Calculated properties

one-shot HSE06 on r²SCAN+rVV10 orbitals and geometries run on a free-standing (001) film of 6 cation layers cut from polar orthorhombic (Pca21) HfO2, polar axis c, with 2 × (OH⁻ added on the positive face and H⁺ added on the negative face) per 26 Å² cell, faces named by its polarization as cut (remark: not checked against measurements; the film left that phase as it relaxed, and what it became depends on the search; rough, as the bare film leaves this phase) finished: energy change from the bare film (per pair of charges put on the faces, taking up H2O, negative if favorable) = -1.851 eV